Calculated properties

r²SCAN ΔSCF on r²SCAN+rVV10 geometries predicts that a surface Hf atom (bonded to 5 O and N, and to C of the adsorbate; 1.3 Å below the adsorbate-free surface's top heavy atom) beside intact adsorbed CO on amino-functionalized (001) facet of monoclinic-phase HfO$_{2}$, carrying 3.8 NH$_{2}$ bridges and 3.8 OH bridges per nm² (adsorbate coverage of 0.95 per nm²) (remark: its lab check passed, but had no case like this; the surface is metastable, as it has a lower form; its calibration, in a metal, may not carry over; less sure for a transition metal in a compound) has a Hf 4f7/2 BE (vs. E$_{vac}$ of the adsorbate-free surface, one-point calibration to experiment) of 20.63 eV.